First-principles data

DFT (r2SCAN) run on cubic K4SrU3O12 [Im-3m] finished: computed least direct gap = 2.41 eV
DFT (PBE) run on cubic V3HO3 [Pm-3m] finished: computed band gap = 0.00 eV
hybrid DFT (HSE06) run on cubic Rb2AgFeCl6 [Fm-3m] finished: net moment = 0.00 μB per atom
DFT (r2SCAN) run on orthorhombic MoFeSi [Pnma] finished: largest atomic moment = 2.43 μB, magnetisation = 0.00 T, size of the spin polarisation at Fermi level = 0.0 %, lead of parallel spins over the best other order = -31 meV per magnetic atom
DFT (r2SCAN) run on tetragonal K2VCoAs2 [P-4m2] finished: volume = 29.0 Å³ per atom
DFT (r2SCAN) run on cubic Tl2PtCl6 (thallous chloroplatinate) [Fm-3m] finished: shear modulus = 10 GPa, Young's modulus = 25 GPa
hybrid DFT (HSE06) run on orthorhombic BaCuThPS2 [Cmcm] finished: net moment = 0.00 μB per atom
r2SCAN+rVV10 run on monoclinic TcBr4 (technetium(IV) bromide) [P2/c] finished: energy of formation = -0.57 eV per atom
PBEsol+DMFT at 600 K with a fixed double counting, paramagnetic run on hexagonal MnCoGe [P63/mmc], double counting: fixed, kelvin: 600 finished: paramagnet's gap by DMFT = 0.0 eV, paramagnet's largest lasting local moment along one axis by DMFT = 3.1 μB, largest instantaneous local moment along one axis by DMFT = 3.40 μB
r2SCAN+U run on tetragonal Na2CrF4 [P4/mmm] finished: energy of formation = -2.77 eV per atom
DFT (r2SCAN) run on PaCoAsH2 [P-6m2] finished: largest atomic moment = 0.44 μB, magnetisation = 0.00 T, size of the spin polarisation at Fermi level = 0.0 %, lead of parallel spins over the best other order = -7 meV per magnetic atom
optB86b-vdW run on orthorhombic RhO(OH) (rhodium(III) oxide hydroxide) [Pmn2_1], spin-paired calculation finished: energy of formation = -0.97 eV per atom